{"compound": "Li14P2N6O3", "space_group": "P-3", "system": "+2.4% biaxial strain in the (0001) plane, other dimensions held", "method": "r2SCAN", "computed smallest direct gap [eV]": 4.567}
{"compound": "TlSrO6I", "space_group": "P312", "method": "HSE06", "computed smallest direct gap [eV]": 3.414}
{"compound": "ordered CuInTe1.5S0.5", "space_group": "C2", "system": "+2.4% [001] uniaxial strain", "method": "GLLB-SC", "computed smallest direct gap [eV]": 0.710}
{"compound": "2H-SnS2", "space_group": "P-3m1", "method": "LDA", "computed smallest direct gap [eV]": 1.763, "lab value": "smallest direct gap 2.88 eV (CdI2 type, single crystal, forbidden direct transitions, optical absorption)"}
{"compound": "ScNa3Cl6", "space_group": "R-3", "method": "DD-RSH-CAM", "computed smallest direct gap [eV]": 8.316}
{"compound": "α-Zn3P2", "space_group": "P42/nmc", "method": "B3LYP", "computed smallest direct gap [eV]": 1.382, "lab value": "band gap 1.5 eV (tetragonal, direct)"}
{"compound": "C6H12O6Re2S2", "space_group": "P-1", "system": "at 2 GPa", "method": "DD-PBE0", "computed smallest direct gap [eV]": 4.174}
{"compound": "C2H6N10S2", "space_group": "P-1", "system": "external pressure of 4.5 GPa", "method": "DD-PBE0", "computed smallest direct gap [eV]": 3.658}
{"compound": "HgGa4As4S", "space_group": "R3m", "method": "HSE06", "computed smallest direct gap [eV]": 1.149}
{"compound": "ordered AgAl0.5Ga0.5S0.5Te1.5", "space_group": "P1", "method": "SOGGA11-X", "computed smallest direct gap [eV]": 3.430}
{"compound": "CdZn4O5", "space_group": "I4/mmm", "system": "-1% biaxial strain in the (001) plane", "method": "HSE06", "computed smallest direct gap [eV]": 3.224}
{"compound": "Al7P2AsSb4", "space_group": "R3m", "system": "with the lattice vectors of Ga7P2AsSb4", "method": "HSE06", "computed smallest direct gap [eV]": 1.045}